- MoBr2* on Mo(110): rev-vdW-DF2 adsorbate net charge from Bader charge analysis -0.61 e, ΔΦ_ads at an area of 1.12 nm² per adsorbate -0.11 eV, highest harmonic vibrational frequency of the adsorbate 242 1/cm
- CH3C(O)CCHC(CCH)CH(CH)CH2* on Ru(10-15): rev-vdW-DF2 adsorbate net charge from Bader charge analysis -1.79 e, ΔΦ_ads at an area of 1.69 nm² per adsorbate -0.44 eV, highest harmonic vibrational frequency of the adsorbate 3040 1/cm
- H adatom on the Rh(111) surface with an initial B areal density of 23.5 nm⁻², slab area 1.57 × 10⁻¹⁴ cm² per cell: rev-vdW-DF2 (remark: the layer has a lower arrangement that the search missed; the search may have missed a lower arrangement of the layer) adsorbate net charge from Bader charge analysis -0.51 e, change in surface work function after adsorption 0.02 eV, highest harmonic vibrational frequency of the adsorbate 2442 1/cm
- NHN* on Cu(111): rev-vdW-DF2 adsorbate net charge from Bader charge analysis -0.43 e, ΔΦ_ads at an area of 0.9 nm² per adsorbate -0.22 eV, highest harmonic vibrational frequency of the adsorbate 3044 1/cm
- WOCl4 on the bare iridium (111) surface, not dissociated, surface concentration 0.98E14 cm-2: r2SCAN+rVV10 (remark: partly dissociated, with a bond stretched by over 18%; at best metastable, as a reacted form is lower in r2SCAN+rVV10) Q_Bader(adsorbate), net -0.55 e, Φ(with adsorbate) − Φ(without adsorbate) 0.09 eV
- Ta(NMe2)5 adsorbed on hydroxylated α-Al2O3(0001), with 15.3 bridging OH per nm², coverage 0.73 per nm², intact: r2SCAN+rVV10 Q_Bader(adsorbate), net 0.01 e, adsorption-induced change in vacuum level, ΔE_vac -0.10 eV
- NF3 adsorbed on amorphous SiO2 with 4.1 OH per nm², coverage 0.69 per nm², intact: r2SCAN+rVV10 (remark: one small patch, and a learned potential made the glass; the surface is metastable, as it has a lower form; at best metastable, as a reacted form is lower in r2SCAN+rVV10) Q_Bader(adsorbate), net -0.02 e, adsorption-induced change in vacuum level, ΔE_vac -0.02 eV
- SF4 adsorbed on hydroxylated monoclinic HfO2(-111) with 2.3 × 10¹⁴ terminal and 2.3 × 10¹⁴ bridging OH per cm², not dissociated, surface concentration 0.76E14 cm-2: r2SCAN+rVV10 (remark: partly dissociated, with a bond stretched by over 18%; at best metastable, as a reacted form is lower in r2SCAN+rVV10) Q_Bader(adsorbate), net -0.17 e, adsorption-induced change in vacuum level, ΔE_vac -0.01 eV